Simulation summary

With DD-r²SCANH+SOC, we obtain for CsO in Cmce (+1.5% uniaxial deformation along [010]) a calculated minimum direct band gap of 4.809 eV.
With DFT-r2SCAN, we obtain for LaBiTiAlO₆ in R3 a crystallographic density Dx of 7.355 g cm⁻³, a mean nearest-neighbour (NN) spacing of 2.024 Å, a unit-cell edge length a of 5.571 Å, a lattice parameter c of 13.07 Å and an average distance from the Ti site to its 6 nearest neighbors of 2.039 Å.